Crystal & Method & Remark & Reaction threshold energy from thermochemistry at 0 K [eV] \\
\hline
the gas-phase dissociative ionization e⁻ + ZnEt(OEt) → Zn(OEt)⁺ + C2H5 + 2 e⁻ & PBE0-D3(BJ)//ωB97X-D3(BJ) & not checked against measurements & 10.99 \\
gas-phase dissociative ionization e⁻ + Ti(vinyl)(OMe)3 → Ti(vinyl)(OMe)2 + OCH3⁺ (rearranged) + 2 e⁻ & PBE0-D3(BJ)//ωB97X-D3(BJ) & not checked against measurements & 11.47 \\